[HISS] Ta2MnPt9 (space group No. 123): atomic volume = 15.3 Å^3/atom
[r2SCAN meta-GGA] Rb2SrCaAsP (space group No. 6), uniaxial strain ∥ [100]: +3%: m_e* = 0.26 m₀
[DFT-LDA] AgCuIn2S4 (space group Ama2) (remark: doubtful: it includes the strain energy of another functional's geometry): relative energy E_rel (reference: I-42m ordering) = 30.13 meV per atom
[GW (G₀W₀@r2SCAN)] Mg4ZnS5 (space group No. 160), uniaxial strain ∥ [11-20]: -1.5%: theoretical band gap = 4.43 eV
[MACE-MPA-0 (machine-learned potential)] Co8Ni (space group No. 139): Hill shear modulus = 110.1 GPa, polycrystalline Young's modulus (Hill) = 281.5 GPa, elastic stiffness constant C11 = 385.8 GPa, elastic stiffness constant C12 = 86.93 GPa, elastic stiffness constant C13 = 163.6 GPa, elastic stiffness constant C33 = 300.8 GPa
[r2SCAN+rVV10] PdPtNi2Ge2 (space group No. 99): electronic DOS in a window of about ±0.2 eV centered on the Fermi energy = 0.184 states/eV per atom
[GLLB-SC] OCl2 (space group I41/amd): m_e* = 1.48 m₀
[PET-OMat-S (machine-learned potential)] Cu4CdSnS6 (space group P2/m): softest optical mode frequency at q = 0 (negative if unstable) = -38.06 cm^-1
[r2SCAN meta-GGA] NaGaTe2 (space group No. 115), ε_biax = +1% in the (001) plane, all other strains zero: strong optical absorption onset E_onset at 10 μm⁻¹ = 2.633 eV, reflectance at 589 nm = 23.14 %, index of refraction n for 589 nm light = 2.845, imaginary refractive index (589 nm) = 0.146, index of refraction n for 193 nm light = 1.757, imaginary refractive index (193 nm) = 2.119
[PET-OMat-S (machine-learned potential)] Ca8BiPTe4Br2 (space group No. 21): ΔH_f = -1.53 eV atom⁻¹
[PET-OMat-S+D3(BJ) (machine-learned potential)] BiInS3 (space group No. 160): atomic volume = 23.7 Å^3/atom
[r2SCAN meta-GGA] Al3P2As (space group No. 12), C2/m atomic arrangement: electronic DOS in a window of about ±0.4 eV centered on the Fermi energy = 0.282 states/eV per atom, relative energy E_rel (reference: Immm ordering) = 0.576 meV per atom
[GGA-PBEsol] CuInSn6 (space group No. 148): density ρ = 7.304 g/cm³, nearest-neighbor distance averaged over all atoms = 2.686 Å, cell parameter a = 6.816 Å, c-axis lattice parameter = 15.10 Å, average of the 6 shortest interatomic distances from the In site = 3.027 Å
[SCAN] CaPbMo2O8 (space group No. 82): theoretical band gap = 3.04 eV
[MACE-MPA-0 (machine-learned potential)] La2Sc4Bi2S (space group No. 8): incompressibility = 49 GPa
[Stillinger-Weber (force field)] Zn6STe5 (space group No. 156), +1.5% equibiaxial strain in (10-10): atomic volume = 27.2 Å^3/atom
[GGA-PBEsol] U2Co3Si (space group No. 194): atomic volume = 13.6 Å^3/atom
[rVV10] W2HfS5Te (space group No. 156): ΔH_f = -0.86 eV atom⁻¹
[HISS] C4H6 (space group No. 12), -0.75% equibiaxial strain in (001): theoretical lowest direct bandgap = 6.848 eV
[GFN1-xTB (tight binding)] HfSi5N8 (space group F-43m): theoretical band gap = 2.35 eV
[HSE06 hybrid DFT] CsRbAgBi (space group No. 40): incompressibility = 13 GPa
[PET-OMat-S (machine-learned potential)] Cu2SrGeS4 (space group No. 121): ΔH_f = -0.76 eV atom⁻¹
[GGA-PBEsol] Cd4MgS5 (space group No. 119): density ρ = 4.330 g/cm³, nearest-neighbor distance averaged over all atoms = 2.502 Å, cell parameter a = 4.106 Å, c-axis lattice parameter = 28.86 Å, average of the 4 shortest interatomic distances from the Mg site = 2.450 Å
[GLLB-SC] SnPt3S8 (space group No. 12): theoretical band gap = 1.24 eV
[MACE-MPA-0 (machine-learned potential)] Y4CuZn (space group No. 123) (remark: without LO-TO splitting): ω_max(Γ) = 135 cm^-1
[SevenNet-0 (machine-learned potential)] MgHf3Ir2NiIn2 (space group No. 38) (remark: doubtful: it relaxed to a cell whose proportions differ from the given one's by over 8%): Hill shear modulus = 19.24 GPa, polycrystalline Young's modulus (Hill) = 54.59 GPa, ν (Hill average) = 0.419, aggregate compressional wave velocity V_P = 3.339 km s⁻¹, S-wave velocity of the polycrystalline material = 1.248 km s⁻¹, Debye temperature Θ_D from the average sound velocity = 159.7 K
[r2SCAN meta-GGA] BeHg3Se2Te2 (space group No. 25): cell parameter a = 4.267 Å, b-axis lattice constant = 4.321 Å, c-axis lattice parameter = 12.59 Å, density ρ = 7.325 g/cm³, nearest-neighbor distance averaged over all atoms = 2.615 Å
[GGA-PBEsol] LiSc4Ru2 (space group No. 166): electronic DOS in a window of about ±0.2 eV centered on the Fermi energy = 0.691 states/eV per atom, Hill shear modulus = 24.96 GPa, polycrystalline Young's modulus (Hill) = 68.84 GPa, elastic stiffness constant C11 = 123.3 GPa, elastic stiffness constant C12 = 71.65 GPa, elastic stiffness constant C13 = 85.93 GPa
[r2SCAN meta-GGA] Ti6CoS2 (space group No. 189): cell parameter a = 6.730 Å, c-axis lattice parameter = 3.302 Å, density ρ = 5.260 g/cm³, nearest-neighbor distance averaged over all atoms = 2.492 Å
[PET-OMat-S (machine-learned potential)] NbCo4Al (space group No. 216): aggregate compressional wave velocity V_P = 6.090 km s⁻¹, S-wave velocity of the polycrystalline material = 2.967 km s⁻¹, Debye temperature Θ_D from the average sound velocity = 431.2 K
[vdW-DF-cx] Cs4HgP2 (space group No. 166): atomic volume = 41.0 Å^3/atom
[HSE06+D3(BJ)] LuZnPTe (space group No. 166): theoretical band gap = 0.49 eV